First-principles data

lead zirconium titanium oxide Pb₂ZrTiO₆ in P4mm | r2SCAN | effective mass of electrons in the (001) plane 0.66 m0
mercury vanadium oxide Hg₂V₂O₇ in Pnma | r2SCAN | average atomic basin volume of mercury from Bader analysis 18.8 Å^3 | average atomic basin volume of vanadium from Bader analysis 6.6 Å^3 | average atomic basin volume of oxygen from Bader analysis 12.8 Å^3
sodium magnesium indium fluoride NaMg₂InF₈ in Cmmm | r2SCAN | electron band mass 0.67 m0
Ce₅CuSn₃ intermetallic in P6₃/mcm | r2SCAN | Ce–Cu nearest-neighbor distance 3.07 Å | Ce–Sn nearest-neighbor distance 3.23 Å | nearest-neighbour spacing d(Ce–Ce) 3.30 Å